DFT results

the gas-phase dissociative electron attachment e⁻ + MnOF2 → MnOF + F⁻
functional: CCSD(T)//ωB97X-D3(BJ)
remark: not checked against measurements; some of this molecule's thresholds have a large triples correction; spin-contaminated
minimum energy thermochemically required for the reaction at 0 K: 0.92 eV

the gas-phase dissociative electron attachment e⁻ + AlCl2(OH) → AlCl2⁻ + OH
functional: B2GP-PLYP-D3(BJ)//ωB97X-D3(BJ)
remark: not checked against measurements
minimum energy thermochemically required for the reaction at 0 K: 3.14 eV

the gas-phase dissociative ionization e⁻ + AuCl(PMe3) → Au(PMe3) + Cl⁺ + 2 e⁻
functional: PBE0-D3(BJ)//ωB97X-D3(BJ)
remark: not checked against measurements
minimum energy thermochemically required for the reaction at 0 K: 17.62 eV

gas-phase dissociative electron attachment e⁻ + SnMe(OMe)3 → SnMe(OMe)2⁻ + OCH3
functional: PBE0-D3(BJ)//ωB97X-D3(BJ)
remark: not checked against measurements
minimum energy thermochemically required for the reaction at 0 K: 0.74 eV

process e⁻ + SnF4(C2H4) → SnF3(C2H4)⁻ + F (DEA, gas phase, product anion as loosely associated fragments)
functional: r2SCAN-D4//ωB97X-D3(BJ)
remark: not checked against measurements
minimum energy thermochemically required for the reaction at 0 K: 0.70 eV

gas-phase dissociative electron attachment e⁻ + MgH(NMe2) → Mg(NMe2)⁻ + H
functional: r2SCAN-D4//ωB97X-D3(BJ)
remark: not checked against measurements
minimum energy thermochemically required for the reaction at 0 K: 1.75 eV

the gas-phase dissociative ionization e⁻ + MgCp(NCO) → MgCp + NCO⁺ + 2 e⁻
functional: r2SCAN-D4//ωB97X-D3(BJ)
remark: not checked against measurements
minimum energy thermochemically required for the reaction at 0 K: 16.43 eV

gas-phase dissociative ionization e⁻ + (SiMe2OMe)2O → CH3OSi(CH3)OSi(CH3)2OCH3⁺ (rearranged) + CH3 + 2 e⁻, parent molecule: 1,3-dimethoxytetramethyldisiloxane
functional: PBE0-D3(BJ)//ωB97X-D3(BJ)
remark: not checked against measurements
minimum energy thermochemically required for the reaction at 0 K: 8.70 eV